Computed values

ZrIr2Pd (#123), substitutional W on the Zr site, 1 in 8 / TM / DOS within ~0.4 eV of E_F 0.661 states/eV per atom
CoPtNi3 (#107), (110) facet, 7.3 Å film / DFT (PBEsol) / surface energy γ 2.4 J m-2